α-AlF3(01-12) at its sixfold site, reaction Al* + CH3CN(g) → Al(CH3CN)* at a top Al atom (originally bonded to 6 F), 1.92 nm² cell | RPBE//r2SCAN+rVV10 (remark: not checked against measurements; a state may be metastable) | reaction energy of ligand uptake -0.75 eV
5-coordinated surface site of ScF₃ (100), reaction Sc(OiPr)2* + F* + iPrOH(g) → Sc(OiPr)3* + HF(g) at a top Sc atom (originally bonded to 5 F), surface unit cell of 1.62 nm² | r2SCAN+rVV10 (remark: not checked against measurements; a state may be metastable; includes a rearrangement of the surface) | reaction energy of ligand uptake 0.74 eV